Computed values

Task: estimate the r2SCAN+rVV10 result for orthorhombic CsCuTe<sub>4</sub> [#58] (remark: the crystal is unstable).
Answer: energy liberated on incorporation of O<sub>2</sub> 3.65 eV per molecule

Q: What does r2SCAN+rVV10 give for Bi4SnTe7 [P-3m1]?
A: The energy liberated on incorporation of O<sub>2</sub> is 5.25 eV per molecule and the O<sub>2</sub> uptake by weight in the first reaction step is 1.7 %.